Simulation summary

- Nb6AsP5 (Imm2): GGA-PBE DOS near E_F (about ±0.4 eV) 0.268 states/eV per atom